compound & symmetry & method & result \\
\hline
potassium actinium plutonium telluride K$_{2}$AcPuTe$_{4}$ & P2/m & r2SCAN+rVV10 & V/N 38.8 Å^3/atom \\
francium magnesium gold sulfide FrMgAuS$_{2}$ & Cmme & r2SCAN+rVV10 shifted to the HSE06 gap & E$_{onset}$ (direct absorption, α = 1/μm) 3.21 eV; calculated absorption threshold measured from the band-gap energy 0.29 eV; E$_{onset}$ (direct absorption, α = 10/μm) 3.97 eV; linear absorption coefficient (direct transitions, 589 nm) 0.00 per μm; η$_{max}$ of an ideal 0.5 μm thick solar cell (direct transitions only) 3.2 % \\